With DFT-HSE06, we obtain for tetragonal Y2ScInN4 (P4/mmm, #123) a calculated band gap of 0.75 eV. Calculations on cubic perovskite CsMgCl3 (Pm-3m) with PET-MAD-S 1.6 (machine-learned potential) yield a volume of 26.1 Å³ per atom.